Simulation summary

amorphous Co60Fe18Y22 | DFT-r2SCAN (remark: a learned potential made the glass; the density missed its lab check) | mean coordination by solid-angle shells 12.165 | mean bond length by solid-angle shells 2.761 Å